Computed values

rev-vdW-DF2 run on hydroxylated (101) face of α-cristobalite SiO2 with 4.9 OH nm⁻² present as single silanols, band of the C-O stretch of CO bonded to Ru (the lower in wavenumber of 2 such; one mode per cell) at the reacting site after the step Ru(chd)(CO)3 → Ru(chd)(CO)2* + CO (chd = 1,3-cyclohexadiene), 1.6 nm² cell (remark: not checked against measurements; the product may have lower forms) finished: surface-normal component of the infrared intensity per cell = 4.9 km/mol
r²SCAN run on cerium-doped anatase TiO2 (I41/amd), 6.25% Ti-site substitution, 1.8×10²¹ cm⁻³, periodic array of neutral dopants, at the undoped r2SCAN lattice (remark: not checked against measurements) finished: mean Δa/a0 (free cell) = 1.118 %, Δc/c upon cell relaxation = 1.989 %, relative change in lattice parameter perpendicular to c at zero stress = 0.682 %, Δa/a per unit doping concentration = 6.11 Å3, calculated band gap change due to dopant-induced lattice strain alone = 0.010 eV
DD-PBE0 on HSE06 geometries run on ordered Hf0.5Zr0.5O2 in Pc, lanthanum substituting for zirconium paired with tungsten substituting for hafnium, polar orthorhombic phase, Hf and Zr in alternate (001) planes, charge -3, spin 1, about C1 symmetry, nucleus: Hf with 7 O at 2.06 to 2.24 Å, 3.34 Å from the atom with the most spin finished: N↑ − N↓ in the atom's Voronoi cell = 0.019 electrons
HSE run on Al2O3 film on the As-terminated In0.5Ga0.5As(001) substrate, Ga atom (bonded to 1 O at 1.82 Å and 3 As at 2.50 to 2.61 Å; bonded to the added O; 2.5 Å into the In0.5Ga0.5As from the interface) at an As dangling bond (backed by one As, one Ga and one In) with O in place of the As (charge -2; 1.6 Å into the In0.5Ga0.5As from the interface) in a stack (remark: one small model of the interface; the alloy is an ordered stand-in; includes a wider rearrangement of the stack) finished: q_Ga (IAO, ground state) = 0.43 e
harmonic transition-state theory on RPBE//rev-vdW-DF2 run on the reaction MoCp(CO)2(NO)* + O* → Mo(CO)2(NO)* + cyclo[CH(O)CHCHCHCH]* on Mo(110) precovered with 4.6 O per nm², 1.75 nm² cell (remark: only an estimate, as no saddle converged; may be too fast, as any rise to the separated fragments isn't counted; further bonds break past the saddle) finished: log₁₀(k1/s⁻¹), forward step, per site with θ = 1 for each adsorbed reactant, T = 200 °C = -36.4, log₁₀(k1/s⁻¹), forward step, per site with θ = 1 for each adsorbed reactant, T = 300 °C = -27.6, log₁₀(k1/s⁻¹), forward step, per site with θ = 1 for each adsorbed reactant, T = 400 °C = -21.4
HISS run on O vacancy with added 2 H near the interface of amorphous Al2O3 on ZnO(11-20), 0.5 Å into the amorphous Al2O3 from interface 1 (remark: one site in one model; one charge is only metastable; the same calculation in HSE06 missed its lab check) finished: ε(+2/+1) − E_VBM, ZnO = 6.25 eV, ε(+2/0) − E_VBM, ZnO = 3.87 eV
r²SCAN-D4//ωB97X-D3(BJ) run on gas-phase ion-pair formation e⁻ + SiF(NMe2) → SiF⁻ + NMe2⁺ (rearranged) + e⁻ (remark: not checked against measurements) finished: thermochemical threshold at 0 K = 8.93 eV
r²SCAN+rVV10 run on isolated N atom on free-standing 1L h-BN with a hexagonal six-atom pore whose 6 rim atoms are each bonded to one H, at its deepest site (remark: a lower state that displaces an atom of the sheet isn't counted) finished: absolute height relative to the sheet midplane = 1.45 Å, AIM atomic charge q(N) = -0.67 e, local magnetic moment of N (PAW sphere) = 0.66 Bohr magnetons, closest N···B contact distance between guest and sheet = 1.49 Å, shortest distance from the guest N to the sheet's N = 1.52 Å, largest shift in position of a sheet atom = 0.64 Å
r²SCAN run on wurtzite GaN in P6_3mc, beryllium substituting for gallium paired with interstitial fluorine, charge -1, Cs symmetry finished: Be–F bond length at the defect = 1.546 Å, total magnetic moment (spin contribution) = 1 Bohr magnetons
HSE run on H_i in a-In-Sn-O (In:Sn = 9:1), mean over samples, Fermi level at the conduction band minimum, against ½H2 (remark: a learned potential made the glass; not checked against measurements) finished: formation energy of the most favorable site in the +1 charge state = -1.61 eV, lowest formation energy over sites at charge -1, considering only hydride configurations at -1 = 1.35 eV
r²SCAN run on Mg at the coincidence interface of Mo(110) with bcc Ta(110), one solute atom per 0.63 nm², matched at 9:8 surface cells, rotated by 19.5°, Ta strained by 1.1% and 1.1% (remark: this method missed its lab check; an idealized interface, with no sites tried inside the Ta; an atom of the conductor has entered the other material) finished: Δ(2γ_int) per solute atom in the Rice-Wang model, solute on the Mo fracture surface (negative = embrittling) = -2.41 eV, solute-induced change in work of separation, with the solute on the Mo side after fracture = -0.61 J/m^2
HSE06 on r²SCAN geometries run on amorphous In-Ga-Zn-O (In:Ga:Zn = 1:4:1), O atom (bonded to 3 Ga; to 1 In and 3 Ga without the defect; 3.03 Å from the defect) at an O vacancy (charge 0; the missing O was bonded to 3 In and 1 Ga; nearest metals Ga at 1.6 Å, In at 1.8 Å, In at 2.6 Å, In at 2.7 Å and Ga at 3.2 Å) (remark: such values missed their lab check; a learned potential made the glass) finished: nuclear quadrupole coupling constant C_Q of ¹⁷O = 3.52 MHz
r²SCAN-D4/SMD//B3LYP-D4 run on H3PO4-assisted hydrolysis of the Si-O bond of SiH3-OH in aqueous solution, 3 further explicit waters, etchant at 1 mol/L, associative path (remark: this method missed its lab check) finished: free energy of activation ΔG_act (25 °C, max. rise from reactants or any prior minimum) = 54.7 kJ/mol, log10 of the Eyring rate constant per bond (s⁻¹) at 25 °C and 1 M etchant = 3.2
DFT-LDA run on polar orthorhombic (Pca21) Hf0.25Zr0.75O2 with Y on 6.25% of the cation sites and compensating vacancies on 1.56% of the O sites, stress-free, one quasi-random Zr23Hf7Y2O63 cell, lowest unconstrained path found for polarization reversal in 32 formula units (remark: not checked against measurements) finished: polarisation switching barrier = 26.4 meV per formula unit
r²SCAN run on NbC in Fm-3m, vacancy-mediated migration of antimony, on C's site, paired with a vacancy of C (remark: not checked against measurements) finished: impurity–vacancy binding energy (positive if attractive) = -0.03 eV
PBE0-D3(BJ)/SMD//B3LYP-D4 with no outer waters run on aqueous conversion of [Au(C2HO4)(H2O)3]²⁺ (square planar, singlet, ligand bound by 1 carboxyl O, protonated at carboxyl O) to [Au(C2HO4)(H2O)2]²⁺ (square planar, singlet, ligand bound by 2 carboxyl O, protonated at carboxyl O), balanced by liquid water; ligand, in any protonation state: oxalate (remark: not checked against measurements) finished: ΔG° at 25 °C = -4.2 kJ/mol
transition-state theory with Eckart tunneling on PBE0-D3(BJ)//ωB97X-D3(BJ) run on oxidative addition Ir(acac)(cod)(g) + CH3OH(g) → IrH(CH3O)(acac)(cod)(g), acac: acetylacetonate, cod: 1,5-cyclooctadiene (remark: the same calculation in ωB97M-V missed its lab check on rates; may be far slower at low pressure) finished: log10(k∞/cm³ molecule⁻¹ s⁻¹) at 100 °C = -32.9, log10(k∞/cm³ molecule⁻¹ s⁻¹) at 200 °C = -29.1, log10(k∞/cm³ molecule⁻¹ s⁻¹) at 300 °C = -26.6, log10(k∞/cm³ molecule⁻¹ s⁻¹) at 400 °C = -24.8
RPBE on r²SCAN geometries run on amorphous HfO2 surface with 6.7 nm⁻² OH, modified by OH→Cl replacement at 1.7 nm⁻², recoil ejection of Hf from the surface, kick along the outward normal to the Hf atom, which has 6 Hf-O and 1 Hf-Cl bonds to the surface and lies 3.57 Å below the highest atom, 1.19 nm² cell at 0 K (remark: not checked against measurements; a learned potential made the glass) finished: single-point removal energy of neutral Hf with no geometry optimization = 22.27 eV
optB88-vdW//rev-vdW-DF2 run on H2O* dissociation to OH* + H* on CH2CHCHCH2/Ru(0001) with 2.0 CH2CHCHCH2 species/nm², 1.02 nm² cell (remark: the same calculation in rev-vdW-DF2 missed its lab check on clean surfaces' barriers; any barrier to entering the layer is left out) finished: saddle-point energy with respect to the gaseous reactant = 0.17 eV
r²SCAN run on a-GaZnO (Ga:Zn = 1:5), O atom (bonded to 4 Zn; 3.97 Å from the defect) at interstitial H (charge -1; as a hydroxyl; nearest metals Zn at 2.3 Å, Zn at 2.5 Å, Zn at 2.8 Å, Zn at 3.0 Å and Zn at 3.4 Å) (remark: such values missed their lab check; a learned potential made the glass; metals trap two of the electrons, and in HSE06 such forms are almost never as stable as charge +1; includes a lasting rearrangement of the glass) finished: nuclear quadrupole coupling constant C_Q of ¹⁷O = 1.78 MHz, electric-field-gradient (EFG) asymmetry η = 0.59
RPBE run on Co(0001) with a quarter monolayer of Cl (remark: the added element's arrangement is assumed) finished: vacuum work function = 4.94 eV
r²SCAN on HSE06 geometries run on zircon-type ZrSiO4, fluorine substituting for oxygen paired with a vacant silicon site, charge 0, spin 1/2, about Cs symmetry, nucleus: F with 2 Zr at 2.04 to 2.24 Å, part of the defect, 2.65 Å from the atom with the most spin finished: N↑ − N↓ in the atom's Voronoi cell = 0.000 electrons
r²SCAN + T-matrix and Boltzmann transport run on ZnTe in F-43m, Ge on Te's site, charge -2, no free-carrier scattering, 1e20 defects/cm³ (remark: this method missed its lab check on dopants that give free carriers; the defect's scattering is probably a little low; the change in the bonds probably reaches beyond the atoms calculated) finished: mean phonon-defect scattering rate τ⁻¹ at 0.5 THz from the force-constant perturbation VK alone = 0.028 ns⁻¹, mean phonon-defect scattering rate τ⁻¹ at 1 THz from the force-constant perturbation VK alone = 1.3 ns⁻¹, mean phonon-defect scattering rate τ⁻¹ at 1.5 THz from the force-constant perturbation VK alone = 44 ns⁻¹, mean phonon-defect scattering rate τ⁻¹ at 2 THz from the force-constant perturbation VK alone = 36 ns⁻¹
HSE run on wurtzite ZnO doped with 16.7% Mn on the cation sites, stress-free, one quasi-random Zn40Mn8O48 cell (remark: the same calculation in r2SCAN+rVV10 missed its lab check) finished: ε∞ perpendicular to c = 3.78, extraordinary component of the high-frequency dielectric tensor, E ∥ c = 3.84
r²SCAN ΔSCF run on 4H-SiC in P6_3mc, fluorine substituting for carbon paired with titanium substituting for silicon, 4H polytype, charge +3, on the C site with 4 Si at 1.88 to 1.90 Å and the Si site with 4 C at 1.88 to 1.89 Å, atom: Ti with 3 C at 1.96 to 2.00 Å and 1 F at 2.02 Å, part of the defect (remark: such values missed their lab check, which had only other elements) finished: Ti 2p XPS chemical shift vs. Ti on the Si site (q = 0) = 1.78 eV, initial-state contribution to the Ti 2p core-level shift relative to substitutional Ti on the Si site in charge state 0 = 1.98 eV, final-state relaxation contribution to the Ti 2p BE shift (reference: Ti on the Si sublattice at charge 0) = -0.20 eV
r²SCAN+rVV10//rev-vdW-DF2 run on Al(CH3)3F* dissociation into Al(CH3)2F* and CH3* on Pt(111) (remark: this method puts whole depositions too far uphill; a bond is so stretched that an adsorbate may be little more than its pieces) finished: reaction energy E_rxn, non-interacting separate adsorbates = -0.60 eV
HSE06 on r²SCAN geometries run on a-InZnO (In:Zn = 1:5), O atom (bonded to 4 Zn; 3.48 Å from the defect) at interstitial H (charge +1; as a hydroxyl; nearest metals Zn at 2.3 Å, Zn at 2.4 Å, Zn at 2.6 Å, Zn at 2.7 Å and Zn at 2.8 Å) (remark: such values missed their lab check; a learned potential made the glass; includes a lasting rearrangement of the glass) finished: nuclear quadrupole coupling constant C_Q of ¹⁷O = -1.17 MHz
r²SCAN run on amorphous In2O3, In atom (bonded to 6 O; to 7 O without the defect; 2.32 Å from the defect) at an O vacancy (charge +2; the missing O was bonded to 4 In; nearest metals In at 2.1 Å, In at 2.3 Å, In at 2.6 Å, In at 2.7 Å and In at 3.3 Å) (remark: not checked against measurements; a learned potential made the glass; without the cell's charged background, about 0.2 eV higher per unit of positive charge; with the core hole its sign may differ) finished: initial-state chemical shift of the In 1s binding energy from its mean in the defect-free film = -0.10 eV, change in the atom's initial-state In 1s binding energy on introducing the defect = 0.15 eV
r²SCAN on HSE06 geometries run on cassiterite (SnO2), aluminum substituting for tin paired with zinc substituting for tin, charge -2, spin 1/2, about Cs symmetry, nucleus: O with 1 Al at 2.01 Å and 1 Sn at 2.15 Å, with the most spin (remark: in a test radical the isotropic part was over 25% off the all-electron value) finished: ¹⁷O isotropic hyperfine coupling constant = -101 MHz, A_dip(¹⁷O) (A∥ = A_iso + 2A_dip) = -124 MHz
LAK with a full core hole on r²SCAN geometries run on a-InGaZnO4 obtained at a quenching rate of 3 K ps⁻¹, O atom (neighbours Ga at 1.83 Å (which has 4 O), Zn at 1.98 Å (4 O), Zn at 2.04 Å (5 O), In at 2.63 Å (6 O)), defect-free, quenched sample 8, 1 eV broadening, energy scale calibrated to ZnO's measured peak (remark: such values missed their lab check; a learned potential made the glass) finished: O K-edge onset energy (σ = 0.25 Mb) = 531.98 eV, centroid energy of the O K-edge absorption spectrum between 528 and 548 eV = 538.48 eV, oxygen K-edge absorption peak energy (1st of 3 peaks) = 534.5 eV, energy of the 2nd of 3 peaks in the O K-edge XANES = 538.0 eV, O K-edge photoabsorption peak location (no. 3 of 3) = 544.2 eV
rev-vdW-DF2 with HSE06 band edges run on ordered GeSe0.25S0.75 in P-1, chromium substituting for germanium, an ordered alloy, on the 2i site with 2 S + 1 Se neighbours at a mean 2.48 Å, with the pure elements as reservoirs (remark: not checked against measurements) finished: defect formation energy with EF halfway between the VBM and CBM = 0.44 eV, energetically most favorable charge state, Fermi level halfway between VBM and CBM = 0.00 e
r²SCAN + a Boltzmann size-effect model run on LiRh3 in Imm2, (100) top surface, current along [001], single crystal with fully diffuse surfaces (remark: not checked against measurements; its bulk resistivity comes from a calculation that missed its lab check) finished: ρ_film (5 nm, 295 K) = 20.3 μΩ-cm, ρ_film (10 nm, 295 K) = 16.0 μΩ-cm, ρ_film (20 nm, 295 K) = 13.9 μΩ-cm